DFT results

HfTe(11$\bar{2}$0) in P$\bar{6}$m2, 5.5 Å film
functional: PBEsol
work function: 3.80 eV

In6Ga2As5Sb3 in Pm, Te substituting for Sb (next to 1 Ga and 3 In), 1 in 6
functional: r2SCAN
remark: doubtful
substitution energy: -0.04 eV

Cu$_{4}$Pd$_{4}$Pt(110) in I4/mmm, 11.4 Å film
functional: optPBE-vdW
density of states within about 0.2 eV of the Fermi level: 0.835 states/eV per atom

SrMg6Ge2 in P4/mmm
functional: rVV10
density of states within about 0.4 eV of the Fermi level: 0.357 states/eV per atom

Ir2Cu3Al3 in P3m1, (11-20) surface, 4.2 Å film
functional: PBEsol
computed band gap: 0.00 eV

Hf2Sn in I4/mmm, (001) surface, 14.4 Å film
functional: mBEEF
density of states within about 0.2 eV of the Fermi level: 1.147 states/eV per atom

Al$_{5}$BN$_{3}$As$_{3}$ in P3m1, Va$_\text{Al}^{×}$ (site 5 of 5), 48-atom cell
functional: r²SCAN+D4
density of states within about 0.4 eV of the Fermi level: 0.078 states/eV per atom

InAg$_{2}$Ca(10$\bar{1}$0) in P6$_{3}$/mmc, 8.2 Å film
functional: PBEsol
work function: 3.46 eV

HgSn$_{2}$O$_{2}$Cl$_{2}$ in C2/m
functional: MS1
formation energy: -0.92 eV/atom

In$_{2}$AuNiPd(11$\bar{2}$0) in P3m1, 8.7 Å film
functional: r²SCAN+rVV10
work function: 4.51 eV

MgBeZnTe3 in P3m1
functional: PBEsol
formation energy: -0.47 eV/atom

AlIn$_{3}$ScN$_{5}$ in Imm2
functional: MACE-MPA-0 (machine-learned potential)
shear modulus (Hill average): 50.71 GPa
Young's modulus (Hill average): 134.5 GPa
Poisson's ratio (Hill average): 0.326
longitudinal speed of sound in a polycrystal: 5.944 km/s
transverse speed of sound in a polycrystal: 3.021 km/s
elastic Debye temperature: 413.0 K

Ba2PtCu in R3m, (11-20) surface, 4.4 Å film
functional: r2SCAN
mean distance to the nearest neighbour: 2.742 Å
distance between the film's outermost nuclei: 2.842 Å
shortest distance between two atoms: 2.447 Å

NbTi$_{3}$Zr$_{3}$N$_{7}$ in Cm, H$_\text{N}$ (site 1 of 7), 1 in 21
functional: HISS
density of states within about 0.4 eV of the Fermi level: 0.302 states/eV per atom

Pb4SeTe3 in C2/m, neutral Te vacancy (site 1 of 3), 48-atom cell, from the pure elements
functional: r2SCAN
formation energy: 2.41 eV

SrLiAs in Pnma
functional: evGW@r²SCAN
computed band gap: 2.00 eV

ZnCd$_{3}$S$_{3}$Se in Cm, In$_\text{Zn}$, 1 in 4
functional: HSE06
substitution energy: 1.38 eV

InLaCa$_{2}$SeS$_{3}$ in Pm
functional: PBEsol
formation energy: -1.71 eV/atom

Al4C3 in C2/m
functional: LDA
onset of strong absorption (10 per μm): 3.324 eV
reflectance at 589 nm: 26.34 %
refractive index at 589 nm: 3.108
extinction coefficient at 589 nm: 0.009
refractive index at 193 nm: 2.355
extinction coefficient at 193 nm: 1.993
measured: Al4C3 (phase not stated): refractive index = 2.7 (at 589 nm, hexagonal)

CrZnScO$_{4}$ in Imma, Va$_\text{Zn}^{×}$, 28-atom cell, from the pure elements
functional: SOGGA
formation energy: 2.89 eV

Al$_{3}$Au$_{2}$RhZrHf$_{2}$ in Amm2
functional: r2SCAN
volume: 17.8 Å³/atom

Ga$_{3}$Co$_{2}$Ti$_{3}$(10$\bar{1}$0) in P$\bar{6}$2m, 5.7 Å film
functional: r²SCAN+rVV10
density of states within about 0.2 eV of the Fermi level: 0.702 states/eV per atom

Cd$_{4}$MgSe$_{2}$Te$_{3}$ in R3m
functional: BEEF-vdW
hole mass (harmonic mean over directions): 0.236 m_e

SnMnSe$_{4}$ in P$\bar{1}$
functional: r²SCAN+rVV10
volume: 23.8 Å³/atom

Ti12Zn3Sn in Im-3m
functional: SG4
formation energy: -0.19 eV/atom

SnGe$_{4}$C(100) in I$\bar{4}$m2, 5.7 Å film, hydrogen-capped
functional: r²SCAN+SOC
electron affinity: 3.93 eV

MnSb2O6 in P-31m, neutral Mn-on-Sb antisite, 27-atom cell, from the pure elements
functional: WC
remark: doubtful: it includes the strain energy of another functional's geometry
formation energy: -1.65 eV

AlNbCN in P3m1, (11-20) surface, 4.8 Å film
functional: r²SCAN+SOC
remark: doubtful: it includes the strain energy of another functional's geometry
surface energy: 1.70 J/m2

2H-niobium disulfide in P6$_{3}$/mmc, substitutional vanadium on the niobium site, 1 in 8
functional: HISS
largest spin moment on one atom: 1.851 μB

WMoAl10 in P312, neutral Al vacancy (site 1 of 5), 36-atom cell
functional: BEEF-vdW
remark: doubtful: the average over energy may be far from the value at the Fermi level itself, and can even change the other way
density of states within about 0.4 eV of the Fermi level: 0.326 states/eV per atom

PtRh$_{7}$ in Immm
functional: PET-OMat-S (machine-learned potential)
volume: 14.2 Å³/atom

Al$_{7}$P$_{5}$As$_{2}$ in R3m, Va$_\text{As}^{×}$ (site 2 of 2), 56-atom cell
functional: r2SCAN
mean outward shift of the defect site's first shell of neighbours: -0.211 Å
largest shift of a host atom: 0.314 Å